{"formula": "hexagonal LiFeAlH6 (lithium iron aluminum hydride)", "sg": "P6_3, No. 173", "xc": "r2SCAN meta-GGA", "mean atoms-in-molecules (AIM) basin volume for Li [Å^3]": 3.5, "mean atoms-in-molecules (AIM) basin volume for Fe [Å^3]": 11.3, "mean atoms-in-molecules (AIM) basin volume for Al [Å^3]": 4.6, "mean atoms-in-molecules (AIM) basin volume for H [Å^3]": 8.4}